First-principles data

Formula; System; Theory; Remark; Lowest removal energy found among the sites, with any ligands supplied by the surface [eV]
Si(111), with one H on each top Si atom, after replacing 7.8 H per nm² by I; removal of one surface atom as SiI(g), 1.15 nm² cell; r2SCAN+rVV10; "not checked against measurements; an upper bound"; 5.83